First-principles data

| Formula | System | Theory | Remark | H dissociation energy to interstitial H 4.1 Å into a-SiO₂, E_F at the CBM of a-InGaZnO₄ [eV] |
|---|---|---|---|---|
| near-interfacial V_O defect with one H atom added, a-SiO₂ on a-InGaZnO₄ | in the amorphous SiO₂, 0.3 Å away from interface 1 | HSE06 hybrid DFT | one site in one model; a nearby site is lower; a lower state of another sort isn't counted; not checked against measurements | 1.46 |